Computed values

Task: estimate the r²SCAN+rVV10//rev-vdW-DF2 result for Al(N(CH3)2)2Cl adsorbed on Al-terminated RuAl(100) (remark: the same calculation in rev-vdW-DF2 missed its lab check).
Answer: Ead (negative = bound) -3.37 eV and ΔEf (vs. Al(s), CH4(g), NH3(g), HCl(g), H2(g)) -0.73 eV

Task: estimate the rev-vdW-DF2 result for HNEt2 adsorbed on bare Mo(110) (coverage 0.89 per nm², intact) (remark: the same calculation in r2SCAN+rVV10 missed its lab check).
Answer: energy of adsorption, negative when adsorption is favorable -1.34 eV

Q: What does RPBE-D3//r²SCAN+rVV10 give for Ti(OMe)4 adsorbed on fluorinated monoclinic HfO2(-111), with 18.3 F per nm² (coverage 0.76 per nm², intact) (remark: not checked against measurements; counts from the monomer, though the vapour can be largely dimers; the surface is metastable, as it has a lower form; a bond of the surface opens)?
A: The energy of adsorption, negative when adsorption is favorable is -2.12 eV.

Task: estimate the RPBE//rev-vdW-DF2 result for surface-bound CH3NCH2 on silicon-terminated Mo3Si(110) (remark: the same calculation in rev-vdW-DF2 missed its lab check).
Answer: Ead (negative = bound) -0.68 eV and E_form (ref. CH4(g), NH3(g), H2(g)) 2.64 eV

Q: What does RPBE//rev-vdW-DF2 give for Rh(acac)(CO)2 adsorbed on Rh(111) precovered with 7.6 O per nm² (1.57 nm² cell, acac: acetylacetonate) (remark: the same calculation in rev-vdW-DF2 missed its lab check on clean surfaces; the layer rearranges into a higher form than its reference, and a lower one may exist; the search may have missed a lower arrangement of the layer)?
A: The Ead (negative = bound) is 1.29 eV and the coverage-induced change in adsorption energy from the clean surface (positive if weaker) is 1.97 eV.

Task: estimate the RPBE-D3//r²SCAN+rVV10 result for NH3 on the Si(100)-(2×1):F surface, one F on every dimer atom (coverage 0.85 per nm², intact) (remark: not checked against measurements).
Answer: energy of adsorption, negative when adsorption is favorable -0.47 eV

Q: What does rev-vdW-DF2//r²SCAN+rVV10 give for HCl on H-terminated Ge(111), all top-layer Ge dangling bonds capped by H (coverage 0.80 per nm², intact) (remark: not checked against measurements)?
A: The energy of adsorption, negative when adsorption is favorable is -0.13 eV.

Q: What does RPBE-D3//r²SCAN+rVV10 give for Mo(CO)6 precursor or reactant on an unpassivated monoclinic ZrO2(-111) surface (coverage 0.75 per nm², intact) (remark: not checked against measurements)?
A: The energy of adsorption, negative when adsorption is favorable is -0.55 eV.

Task: estimate the rev-vdW-DF2//r²SCAN+rVV10 result for SiH2(NHtBu)2 adsorbed on bare InP(110) (coverage 0.68 per nm², intact) (remark: the same calculation in r2SCAN+rVV10 missed its lab check).
Answer: energy of adsorption, negative when adsorption is favorable -1.14 eV

Task: estimate the r²SCAN+rVV10 result for PH3 adsorbed on bare hexagonal La2O3(0001) (coverage 0.83 per nm², intact) (remark: not checked against measurements).
Answer: energy of adsorption, negative when adsorption is favorable -0.39 eV

Task: estimate the HSE06-D3//r²SCAN+rVV10 result for AlMeCl2 adsorbed on α-quartz SiO2(0001) with 9.7 geminal silanols per nm² (coverage 0.70 per nm², intact) (remark: the same calculation in r2SCAN+rVV10 missed its lab check; counts from the monomer, though the vapour can be largely dimers).
Answer: energy of adsorption, negative when adsorption is favorable -1.52 eV

Q: What does ωB97M-V//r²SCAN+rVV10 give for HCl on rutile GeO2(110) with a fluorinated surface of 5.6 terminal and 5.6 bridging F per nm² (coverage 0.93 per nm², intact) (remark: not checked against measurements; depends on the slab's thickness)?
A: The energy of adsorption, negative when adsorption is favorable is -0.26 eV.

Task: estimate the r²SCAN+rVV10 in VASP result for AlMe3 adsorbed on a free monolayer of h-BN (coverage 0.74 per nm², intact) (remark: not checked against measurements; counts from the monomer, though the vapour can be largely dimers).
Answer: energy of adsorption, negative when adsorption is favorable -0.60 eV

Q: What does r²SCAN+rVV10//rev-vdW-DF2 give for Ni(Me-amd)2 adsorbed on Si-terminated NiSi2(111) (Me-amd: N,N'-dimethylacetamidinate) (remark: the same calculation in rev-vdW-DF2 missed its lab check)?
A: The Ead (negative = bound) is -4.29 eV and the ΔEf [Ni(s), CH4(g), NH3(g), H2(g) reference] is 7.41 eV.

Q: What does vdW-DF2 give for MeSH adsorbed on bare NiAl(110) (coverage 1.08 per nm², intact) (remark: the same calculation in r2SCAN+rVV10 missed its lab check)?
A: The energy of adsorption, negative when adsorption is favorable is -0.29 eV.

Q: What does rev-vdW-DF2//r²SCAN+rVV10 give for ClF3 adsorbed on bare rutile TiO2(110) (coverage 0.87 per nm², intact) (remark: not checked against measurements; depends on the slab's thickness; at best metastable, as a reacted form is lower in r2SCAN+rVV10)?
A: The energy of adsorption, negative when adsorption is favorable is -0.76 eV.

Task: estimate the r²SCAN+rVV10 result for SO2Cl2 adsorbed on hydroxylated α-Al2O3(0001), with 15.3 bridging OH per nm² (coverage 0.73 per nm², intact) (remark: not checked against measurements).
Answer: energy of adsorption, negative when adsorption is favorable -0.50 eV

Q: What does rev-vdW-DF2 give for SiCl3OC(CH3)(CHC(CH3)(O)) adsorbed on Co/Si-terminated CoSi2(110) (remark: this method missed its lab check; a lower, chelated state may have been missed)?
A: The Ead (negative = bound) is -1.83 eV and the formation energy, gas references CH4, H2O, SiH4, HCl and H2 is 0.68 eV.

Task: estimate the r²SCAN+rVV10 result for HCl adsorbed on bare θ-TaN(0001), ending in Ta (coverage 1.12 per nm², intact) (remark: this method missed its lab check; the surface is metastable, as it has a lower form; at best metastable, as a reacted form is lower in r2SCAN+rVV10).
Answer: energy of adsorption, negative when adsorption is favorable -0.40 eV

Task: estimate the rev-vdW-DF2 result for CH3I adsorbed on the N/Ti-terminated TiN(100) surface (remark: this method missed its lab check).
Answer: Ead (negative = bound) -0.53 eV and E_form (ref. CH4(g), HI(g), H2(g)) 0.13 eV

Task: estimate the RPBE-D3//r²SCAN+rVV10 result for TiCl4 adsorbed on a free monolayer of MoSe2 (coverage 0.66 per nm², intact) (remark: not checked against measurements).
Answer: energy of adsorption, negative when adsorption is favorable -0.50 eV

Task: estimate the r²SCAN+rVV10//rev-vdW-DF2 result for RhF5 adsorbed on Al/Rh-terminated RhAl(110) (remark: the same calculation in rev-vdW-DF2 missed its lab check).
Answer: Ead (negative = bound) -7.86 eV and energy of formation from Rh(s), HF(g) and H2(g) -1.29 eV

Q: What does rev-vdW-DF2 give for AlMe2Cl adsorbed on bare Ru(0001) (coverage 0.99 per nm², intact) (remark: the same calculation in r2SCAN+rVV10 missed its lab check; counts from the monomer, though the vapour can be largely dimers; at best metastable, as a reacted form is lower in r2SCAN+rVV10)?
A: The energy of adsorption, negative when adsorption is favorable is -1.87 eV.

Q: What does HSE06-D3//r²SCAN+rVV10 give for hexafluoroacetylacetone (enol) adsorbed on amorphous InGaZnO4 with 6.9 OH per nm² (coverage 0.86 per nm², intact) (remark: not checked against measurements; one small patch, and a learned potential made the glass; the surface is metastable, as it has a lower form; at best metastable, as a reacted form is lower in r2SCAN+rVV10; a bond of the surface opens)?
A: The energy of adsorption, negative when adsorption is favorable is -1.24 eV.